compound  system  theory  remark  result
aluminum nitride  O at the N position, charge 0, spin 1/2, about Cs symmetry, nucleus: Al with 4 N at 1.87 to 1.91 Å, 3.11 Å from the atom with the most spin, mean of 2 alike  DFT-HSE06  this charge is never the stable one  quadrupole coupling eQVzz/h of ²⁷Al 1.99 MHz; field-gradient asymmetry η 0.09; net spin on the atom (in its Voronoi cell) 0.011 electrons; net s spin on the atom (in its PAW sphere) 0.003 electrons; net p spin on the atom (in its PAW sphere) 0.003 electrons; net d spin on the atom (in its PAW sphere) 0.001 electrons
α-aluminium oxide  pair made of C at the Al position and the Al vacancy, charge 0, spin 1, about C1 symmetry, nucleus: Al with 6 O at 1.81 to 2.05 Å, 4.23 Å from the atom with the most spin  r²SCAN on HSE06 geometries  the ground state is unsure  quadrupole coupling eQVzz/h of ²⁷Al 5.44 MHz; net spin on the atom (in its Voronoi cell) -0.006 electrons